Simulation summary

- monoclinic P21/c phase of ZrO$_2$ with 3.12 cat.% Mg, a compensating O-vacancy site fraction of 1.56% and an uncompensated one of 1.56%, zero stress, one Zr$_{31}$MgO$_{62}$ special quasirandom structure (SQS): r2SCAN+rVV10 mean Bader charge of Mg 1.77 e, mean Bader charge of Zr 2.64 e, mean Bader charge of O -1.35 e